DFT results

Within PBEsol, the (010) gallium sesquisulfide surface (Cm) (film thickness 5.5 Å) is found to have an electron affinity (EA) of 4.29 eV.